Simulation summary

When a neutral Co monovacancy in ErCoGa5 [P4/mmm, tetragonal] (28-atom cell) is calculated with PBEsol, the mean outward shift of the defect site's first shell of neighbours is -0.040 Å and the largest shift of a host atom is 0.042 Å.

We ran r2SCAN on a neutral S monovacancy (site 1 of 3) in BeLa3CrS7 [P6_3, hexagonal] (24-atom cell) (remark: not the ground state) and found that its mean outward shift of the defect site's first shell of neighbours is 0.520 Å and its largest shift of a host atom is 0.520 Å.